{"compound": "Tl2Se5", "space_group": "C2/m", "method": "BEEF-vdW", "harmonic average of the effective mass of holes over crystal directions [mₑ]": 0.450}
{"compound": "Pb3SnSe4", "system": "(110)-oriented film, approx. thickness: 12 Å, orientation: {100} (parent cubic basis), substitution: Zn for outermost Sn", "method": "HSE06", "calculated band gap [eV]": 1.06}
{"compound": "orthorhombic Cd3ZnSe2Te2", "space_group": "No. 25", "system": "neutral Cd antisite on the Zn site, 32-atom host supercell", "method": "r2SCAN", "calculated maximum gap around the Fermi energy [eV]": 0.969, "calculated energy separation between the highest filled and lowest empty states [eV]": 0.969}
{"compound": "(11-20)-oriented trigonal Au3In4Bi3 surface", "space_group": "No. 156", "system": "6.7 Å thick", "method": "HSE06", "calculated band gap [eV]": 0.00}
{"compound": "triclinic NiCO5", "space_group": "No. 1", "method": "LDA+U", "remark": "doubtful: the run may have ended in a false, metastable or unconverged electronic or spin state", "conduction-band effective mass [mₑ]": 4.10}
{"compound": "monoclinic Cu4GaTe5", "space_group": "No. 8", "system": "neutral Te vacancy (site 3 of 5), 30-atom simulation cell, with respect to the elemental phases", "method": "r2SCAN", "defect formation enthalpy ΔHf [eV]": 1.50}
{"compound": "rhombohedral Zr2Al2Si2C5", "space_group": "No. 166", "system": "neutral Si antisite on the Zr site, 33-atom simulation cell, with respect to the elemental phases", "method": "PBEsol", "defect formation enthalpy ΔHf [eV]": 3.69}
{"compound": "rhombohedral PtTe", "space_group": "No. 166", "system": "Ca substitutional on Pt, with 12.5% calcium", "method": "LDA", "density of states N(E) averaged over approximately EF ± 0.4 eV [states/eV per atom]": 0.489}
{"compound": "triclinic Pb2Sn2SeTe3", "space_group": "No. 1", "system": "Cl substitutional on Se, 1 in every 4 substituted", "method": "PBEsol", "remark": "doubtful", "ΔE_sub [eV]": -0.20}
{"compound": "Pt3Pd", "space_group": "P63/mmc", "system": "(10-10) surface, 9.4 Å film", "method": "r2SCAN", "mean nearest-neighbor separation [Å]": 2.690, "film thickness t from the outermost nuclear positions [Å]": 7.155, "minimum nearest-neighbour distance [Å]": 2.667}
{"compound": "(110)-oriented tetragonal Y5Ru4Ni surface", "space_group": "No. 123", "system": "4.8 Å thick", "method": "HISS", "remark": "doubtful", "density of states N(E) averaged over approximately EF ± 0.2 eV [states/eV per atom]": 0.488}
{"compound": "(100)-oriented tetragonal Cs4RhO4 surface", "space_group": "No. 87", "system": "17.2 Å thick", "method": "r2SCAN", "remark": "not the ground state", "ionization potential (IP) [eV]": 1.92}
{"compound": "orthorhombic ditantalum silicide (Ta2Si)", "space_group": "No. 62", "system": "(100) surface plane, 10.1 Å thick", "method": "HSE06", "remark": "doubtful: it includes the strain energy of another functional's geometry", "surface energy [J/m^2]": 3.51}
{"compound": "Y3NiIn5", "system": "(10-10)-oriented film, around 13 Å in thickness, indices relative to the ordered structure's axes, outermost In exchanged for Ga", "method": "LDA", "density of states N(E) averaged over approximately EF ± 0.2 eV [states/eV per atom]": 0.561}
{"compound": "rhombohedral cesium hexafluoroiodate(V) (CsIF6)", "space_group": "No. 148", "system": "(11-20) surface plane, 12.2 Å thick", "method": "HISS", "electron affinity [eV]": 3.08}
{"compound": "(110)-oriented tetragonal WPd3Cu2 surface", "space_group": "No. 123", "system": "3.9 Å thick", "method": "EAM (force field)", "surface energy [J/m^2]": 1.78}